{"formula": "AgAu2Pd5", "sg": "#55", "case": "neutral palladium vacancy defect (site 3 of 3), supercell size: 32 atoms, reference: pure elements", "xc": "HSE06", "remark": "doubtful: it includes the strain energy of another functional's geometry", "formation enthalpy [eV]": 1.23}
{"formula": "MoNbZrN3", "sg": "#164", "case": "neutral molybdenum-on-niobium antisite defect, supercell size: 48 atoms, reference: pure elements", "xc": "r2SCAN+SOC", "remark": "doubtful: it includes the strain energy of another functional's geometry", "formation enthalpy [eV]": 1.88}
{"formula": "Al2AgSc2", "sg": "#127", "case": "neutral interstitial aluminum, supercell size: 30 atoms, reference: pure elements", "xc": "HSE06", "remark": "doubtful: it includes the strain energy of another functional's geometry", "formation enthalpy [eV]": -0.27}
{"formula": "ordered Hf0.5Ti0.5GeO4", "sg": "#8", "case": "neutral titanium-on-germanium antisite defect (site 2 of 2), supercell size: 36 atoms, reference: pure elements", "xc": "GGA-PBEsol", "formation enthalpy [eV]": -4.37}